Simulation summary

DFT-r2SCAN run on C_O + H near the interface of amorphous SiO2 on amorphous InGaZnO4, at a depth of 2.5 Å in amorphous InGaZnO4 from interface 2 (remark: one site in one model; includes a wider rearrangement of the stack; an unsure charge correction; the passivant doesn't stay bonded at the defect; not checked against measurements) finished: E_bind (> 0 if bound) relative to interstitial H 6.0 Å into amorphous InGaZnO4, EF at VBM (a-InGaZnO4) = 0.54 eV, H binding energy relative to interstitial H 6.0 Å into a-InGaZnO4, positive if bound, EF at midgap of a-InGaZnO4 = 0.54 eV